Simulation summary

Formula, Space group, Case, Theory, Remark, Surface energy σ [J/m^2]
ordered In0.75Ga0.25N (100), #31, -, r2SCAN+rVV10, -, 1.8
Fe4Bi2O9 (110), #55, -, r²SCAN, -, 0.9
InLa3N2 (10-13), #194, -, r²SCAN, perhaps lowered by a distortion, 0.8
La4Ni3O10, Cmce, (001) surface, r²SCAN, -, 1.3
Y7Na3Ge2S8 (1-20), #1, -, r²SCAN, -, 0.6
Ca3Ag8BeV16O48, P1, (011) surface, GGA-PBEsol, -, 0.5
AlCuYLi (110), #216, -, r²SCAN, -, 1.2
PtThSi (110), #109, -, r²SCAN, -, 1.5
LaY5W4Sb2O24, P2, (110) surface, r²SCAN, -, 0.9
Ni2Gd3B2N3 (001), #139, -, r²SCAN, -, 1.1
Sn2Pd (101), #140, -, r²SCAN, -, 0.6
ordered Ge0.75Si0.25O2 (101), #14, -, r²SCAN, -, 1.2
Ga3CaSi (100), #107, -, r²SCAN, -, 0.6
SnNi2Co2Mn2Ge (011), #38, -, r²SCAN, -, 1.4
Ga2NiSc (010), #63, NSP calculation, r²SCAN, -, 1.5
ZrZnO3 (0001), #148, -, r²SCAN, -, 0.6